formula & system & theory & remark & grafting energy per molecule from the vapour onto the ungrafted surface (favourable when negative) [eV] \\
\hline
clean copper (111) surface & ordered monolayer of the phosphonic acid C12H27O3P (R-PO(OH)2 → RPO3H* + ½ H2, R = dodecyl), 5.21 molecules per square nanometre, with 2 in the computational cell & optB88-vdW on rev-vdW-DF2 geometries & not checked against measurements & -2.79 \\